Computed values

V2Ba2KF11 [C2/m, No. 12]
functional: HSE06 hybrid DFT
theoretical band gap: 3.64 eV

C11H11N5O4 [P-1]
functional: r²SCAN+rVV10
theoretical band gap: 2.71 eV

Sc6MgSe8 [Fm-3m, No. 225]
functional: HSE06 hybrid DFT
theoretical band gap: 0.00 eV

ZrLaAs [P4/nmm, No. 129]
functional: r²SCAN+rVV10
theoretical band gap: 0.00 eV